First-principles data

1. bare Mo(110) surface, MoO2Cl2 adsorbed on a full inhibitor layer of hexanethiol (bound by HexSH → C6H13S* + ½ H2; 5.9 per nm²), less one molecule per cell,, 1.54 nm² cell, gas at 10 Pa: transition-state theory on rev-vdW-DF2//r²SCAN+rVV10 (remark: not checked against measurements; it binds more strongly between the inhibitors; the adsorbed precursor is ionized, so this holds only at about one per cell; the reference layer relaxed to a lower form; with estimated vibrations) log10 of the equilibrium fractional coverage by the intact molecule at 400 °C, ignoring reactions -8.0
2. hydroxylated (-111) surface of monoclinic HfO2 with terminal and bridging OH coverages of 2.3 and 2.3 nm⁻², respectively, bis(ethylcyclopentadienyl)ruthenium adsorbed on a full inhibitor layer of (dimethylamino)trimethylsilane (bound by SiMe3(NMe2) + H* → SiC3H9* + C2H7N; 3.1 per nm²), 1.31 nm² cell, gas at 10 Pa: transition-state theory on HSE06-D3(BJ)//r²SCAN+rVV10 (remark: not checked against measurements; crowded by its periodic images; with estimated vibrations) log10 of the equilibrium fractional coverage by the intact molecule at 250 °C, ignoring reactions -8.1
3. bare cubic TaN(100), distorted, MoCl5 adsorbed on a full inhibitor layer of bis(dimethylamino)dimethylsilane (bound by SiMe2(NMe2)2 → SiC4H12N* + C2H6N*; 1.3 per nm²), 1.54 nm² cell, gas at 10 Pa: transition-state theory on r²SCAN+rVV10 (remark: not checked against measurements; its electronic state is in doubt; the ideal slab's distortion is peculiar to this cell; with estimated vibrations) log10 of the equilibrium fractional coverage by the intact molecule at 400 °C, ignoring reactions 0.0
4. bare Cu(110) surface, MoO2Cl2 adsorbed on a full inhibitor layer of butanethiol (bound by BuSH → C4H9S* + ½ H2; 5.6 per nm²), 1.08 nm² cell, gas at 10 Pa: transition-state theory on rev-vdW-DF2//r²SCAN+rVV10 (remark: not checked against measurements; with estimated vibrations) log10 of the equilibrium fractional coverage by the intact molecule at 400 °C, ignoring reactions -10.5
5. clean NiSi(010) (Pnma setting, b the shortest axis), bis(ethylcyclopentadienyl)ruthenium adsorbed on a full inhibitor layer of butanethiol (bound by BuSH → C4H9S* + H*; 4.4 per nm²), less one molecule per cell,, 1.13 nm² cell, gas at 10 Pa: transition-state theory on rev-vdW-DF2//r²SCAN+rVV10 (remark: not checked against measurements; a better pose may have been missed; the reference layer relaxed to a lower form; the slab has a lower form; with estimated vibrations) log10 of the equilibrium fractional coverage by the intact molecule at 250 °C, ignoring reactions -9.7
6. clean (100) surface of TiN, Mo(CO)6 adsorbed on a full inhibitor layer of trimethoxy(propyl)silane (bound by Si(nPr)(OMe)3 → SiC5H13O2* + CH3O*; 1.7 per nm²), 1.78 nm² cell, gas at 10 Pa: transition-state theory on optB88-vdW//r²SCAN+rVV10 (remark: not checked against measurements; with estimated vibrations) log10 of the equilibrium fractional coverage by the intact molecule at 250 °C, ignoring reactions -7.9
7. methylated a-SiO2 representing SiOCH, with surface densities of 2.8 nm⁻² for Si-CH3 and 1.4 nm⁻² for OH, tris(dimethylamino)silane adsorbed on a full inhibitor layer of (dimethylamino)trimethylsilane (bound by SiMe3(NMe2) + H* → SiC3H9* + C2H7N; 0.7 per nm²), 1.45 nm² cell, gas at 10 Pa: transition-state theory on r²SCAN+rVV10 (remark: not checked against measurements; one patch of a glass that a learned potential made; the slab may have a lower form; with estimated vibrations) log10 of the equilibrium fractional coverage by the intact molecule at 250 °C, ignoring reactions -8.1
8. β-Si3N4(0001) with 6.0 OH and 6.0 NH per nm², carrying the product of O-H* + Mo(C6H6)2 → O-Mo(C6H6)(C6H6·H)*, H2 adsorbed, 1.50 nm² cell, gas at 10 Pa: transition-state theory on r²SCAN+rVV10 (remark: not checked against measurements; the slab has a lower form) log10 of the equilibrium fractional coverage by the intact molecule at 250 °C, ignoring reactions -7.7
9. bare W(110) surface, bis(acetylacetonato)dioxomolybdenum adsorbed on a full inhibitor layer of acetic acid (bound by AcOH → C2H3O2* + ½ H2; 7.4 per nm²), less one molecule per cell,, 1.48 nm² cell, gas at 10 Pa: transition-state theory on rev-vdW-DF2//r²SCAN+rVV10 (remark: not checked against measurements; with estimated vibrations) log10 of the equilibrium fractional coverage by the intact molecule at 250 °C, ignoring reactions -9.5
10. clean, unfunctionalized surface of amorphous Al2O3, tricarbonyl(trimethylenemethane)ruthenium adsorbed on a full inhibitor layer of (dimethylamino)trimethylsilane (bound by SiMe3(NMe2) → SiC4H12N* + CH3*; 0.9 per nm²), 1.11 nm² cell, gas at 10 Pa: transition-state theory on rev-vdW-DF2//r²SCAN+rVV10 (remark: not checked against measurements; one patch of a glass that a learned potential made; with estimated vibrations) log10 of the equilibrium fractional coverage by the intact molecule at 250 °C, ignoring reactions -6.8
11. AlN(0001), with NH2 on three in four of the top Al atoms and NH3 on the rest, carrying the product of RuCpEt(CO)2 → Ru(C5H5)Et(CO)* + CO, H2 adsorbed, 1.00 nm² cell, gas at 10 Pa: transition-state theory on HSE06-D3(BJ)//r²SCAN+rVV10 (remark: not checked against measurements; the polar slab has an unscreened field; the precursor's own reaction is doubtful) log10 of the equilibrium fractional coverage by the intact molecule at 250 °C, ignoring reactions -7.0
12. bare Ir(111) surface, HfCl4 adsorbed on a full inhibitor layer of butanethiol (bound by BuSH → C4H9S* + ½ H2; 5.7 per nm²), less one molecule per cell,, 1.59 nm² cell, gas at 10 Pa: transition-state theory on rev-vdW-DF2//r²SCAN+rVV10 (remark: not checked against measurements; with estimated vibrations) log10 of the equilibrium fractional coverage by the intact molecule at 250 °C, ignoring reactions -7.6
13. Ru(0001), with a full layer of H in fcc hollows, MoF6 adsorbed, 1.01 nm² cell, gas at 10 Pa: transition-state theory on rev-vdW-DF2//r²SCAN+rVV10 (remark: not checked against measurements; a structure isn't fully relaxed; another reaction may be faster) log10 of the equilibrium fractional coverage by the intact molecule at 250 °C, ignoring reactions -7.3
14. bare Pt(111), tetrakis(dimethylamido)hafnium adsorbed on a full inhibitor layer of butanal (bound by butanal → C4H7O* + ½ H2; 5.4 per nm²), 1.67 nm² cell, gas at 10 Pa: transition-state theory on optB88-vdW//r²SCAN+rVV10 (remark: not checked against measurements; the reference layer relaxed to a lower form; with estimated vibrations) log10 of the equilibrium fractional coverage by the intact molecule at 250 °C, ignoring reactions -8.3
15. amorphous Ta2O5 with 4.7 OH per nm², H2O adsorbed on a full inhibitor layer of ethanol (bound by EtOH + OH* → C2H5O* + H2O; 4.7 per nm²), 1.27 nm² cell, gas at 10 Pa: transition-state theory on r²SCAN+rVV10 (remark: this method missed its lab check on layers' densities and losses; one patch of a glass that a learned potential made; the slab has a lower form) log10 of the equilibrium fractional coverage by the intact molecule at 250 °C, ignoring reactions -5.9
16. bare CoSi2(111), ending in a Si-Co-Si trilayer, tetrakis(dimethylamido)hafnium adsorbed on a full inhibitor layer of aniline (bound by aniline → C6H6N* + H*; 3.6 per nm²), 1.10 nm² cell, gas at 10 Pa: transition-state theory on rev-vdW-DF2//r²SCAN+rVV10 (remark: not checked against measurements; with estimated vibrations) log10 of the equilibrium fractional coverage by the intact molecule at 250 °C, ignoring reactions -9.9